Q: What does LAK on r²SCAN geometries give for a Zn atom (bonded to 4 O; 1.91 Å from the defect) at an O vacancy (charge +2; the missing O was bonded to 2 In and 2 Zn; nearest metals Zn at 1.9 Å, In at 2.2 Å, In at 2.3 Å, Zn at 2.6 Å and Ga at 3.2 Å) in amorphous indium gallium zinc oxide with an atomic ratio of In:Ga:Zn = 5:1:6 (remark: such values missed their lab check; a learned potential made the glass)?
A: The nuclear quadrupole coupling constant C_Q of ⁶⁷Zn is 19.3 MHz.